La3BiTe2 in Cmmm, No. 65 by DFT (r2SCAN) → median-to-maximum ratio of the plasma frequencies along the three principal axes 0.99, solar absorptivity of a planar surface 62 %, light transmittance τv of a layer of thickness 10 nm under daylight illumination 57 %, −ε1/ε2 at 633 nm 0.00, R at 633 nm 26 %, ΔR between polarizations at 633 nm 2 points
Rh2In5 in C2/m, No. 12 by DFT (r2SCAN) → median-to-maximum ratio of the plasma frequencies along the three principal axes 0.79, solar absorptivity of a planar surface 41 %, −ε1/ε2 at 1064 nm 0.05, R at 1064 nm 63 %, ΔR between polarizations at 1064 nm 7 points
Mg6Cu16Si7-type Hf6Ni16Ge7 by DFT (r2SCAN) → median-to-maximum ratio of the plasma frequencies along the three principal axes 1, solar absorptivity of a planar surface 42 %, light transmittance τv of a layer of thickness 200 nm under daylight illumination 0.00 %, −ε1/ε2 at 555 nm 0.06, R at 555 nm 54 %, ΔR between polarizations at 555 nm 0 points
Pd3Sn2Sb in Cmcm, No. 63 by r²SCAN+rVV10 → median-to-maximum ratio of the plasma frequencies along the three principal axes 0.99, solar absorptivity of a planar surface 30 %, light transmittance τv of a layer of thickness 200 nm under daylight illumination 0.00 %, −ε1/ε2 at 555 nm 0.68, R at 555 nm 66 %, ΔR between polarizations at 555 nm 28 points
Ta2CN in P4/mmm, No. 123 by DFT (r2SCAN) → median-to-maximum ratio of the plasma frequencies along the three principal axes 1, solar absorptivity of a planar surface 16 %, light transmittance τv of a layer of thickness 10 nm under daylight illumination 36 %, −ε1/ε2 at 633 nm 2.66, R at 633 nm 87 %, ΔR between polarizations at 633 nm 7 points
ScIr3B2 in P6/mmm by DFT (r2SCAN) → median-to-maximum ratio of the plasma frequencies along the three principal axes 1, solar absorptivity of a planar surface 51 %, light transmittance τv of a layer of thickness 10 nm under daylight illumination 27 %, −ε1/ε2 at 633 nm 0.00, R at 633 nm 46 %, ΔR between polarizations at 633 nm 6 points
HfTiIr in Imma, No. 74 by DFT (r2SCAN) → median-to-maximum ratio of the plasma frequencies along the three principal axes 0.88, solar absorptivity of a planar surface 43 %, light transmittance τv of a layer of thickness 200 nm under daylight illumination 0.00 %, −ε1/ε2 at 555 nm 0.00, R at 555 nm 53 %, ΔR between polarizations at 555 nm 3 points
CoB in Pnma, wavelength: 633, thickness: 10 by DFT-PBEsol (remark: only rough, in a semimetal) → median-to-maximum ratio of the plasma frequencies along the three principal axes 0.97
Nb4Ni4Si7 in I4/mmm, No. 139 by DFT (r2SCAN) → median-to-maximum ratio of the plasma frequencies along the three principal axes 0.97, solar absorptivity of a planar surface 45 %, light transmittance τv of a layer of thickness 10 nm under daylight illumination 25.4 %, −ε1/ε2 at 555 nm 0.00, R at 555 nm 51 %, ΔR between polarizations at 555 nm 0 points
SrIrIn5 in P4/mmm by DFT (r2SCAN) → median-to-maximum ratio of the plasma frequencies along the three principal axes 1, solar absorptivity of a planar surface 36 %, light transmittance τv of a layer of thickness 10 nm under daylight illumination 21 %, −ε1/ε2 at 633 nm 0.32, R at 633 nm 62 %, ΔR between polarizations at 633 nm 6 points
NpSb in P4/mmm by DFT (r2SCAN) → median-to-maximum ratio of the plasma frequencies along the three principal axes 0.51, solar absorptivity of a planar surface 47 %, light transmittance τv of a layer of thickness 10 nm under daylight illumination 28 %, −ε1/ε2 at 300 nm 0.03, R at 300 nm 45 %, ΔR between polarizations at 300 nm 12 points
La3IrSn in Pnma, No. 62 by DFT (r2SCAN) → median-to-maximum ratio of the plasma frequencies along the three principal axes 0.98, solar absorptivity of a planar surface 48 %, light transmittance τv of a layer of thickness 10 nm under daylight illumination 29 %, −ε1/ε2 at 800 nm 0.00, R at 800 nm 54 %, ΔR between polarizations at 800 nm 5 points
titanium monosulfide in P-6m2, No. 187 by DFT (r2SCAN) (remark: only rough, in a semimetal) → median-to-maximum ratio of the plasma frequencies along the three principal axes 0.93
HfTi2C3 in Immm, No. 71 by DFT (r2SCAN) → median-to-maximum ratio of the plasma frequencies along the three principal axes 0.99, solar absorptivity of a planar surface 50 %, light transmittance τv of a layer of thickness 200 nm under daylight illumination 0.00 %, −ε1/ε2 at 555 nm 0.00, R at 555 nm 45 %, ΔR between polarizations at 555 nm 0 points
platinum digermanide in Pnnm, No. 58 by DFT (r2SCAN) → median-to-maximum ratio of the plasma frequencies along the three principal axes 0.75, solar absorptivity of a planar surface 50 %, light transmittance τv of a layer of thickness 10 nm under daylight illumination 28 %, −ε1/ε2 at 633 nm 0.00, R at 633 nm 41 %, ΔR between polarizations at 633 nm 11 points
Zr32C31 in Pm-3m, No. 221 by DFT (r2SCAN) → median-to-maximum ratio of the plasma frequencies along the three principal axes 1, solar absorptivity of a planar surface 52 %, light transmittance τv of a layer of thickness 10 nm under daylight illumination 31 %, −ε1/ε2 at 633 nm 0.00, R at 633 nm 46 %, ΔR between polarizations at 633 nm 0 points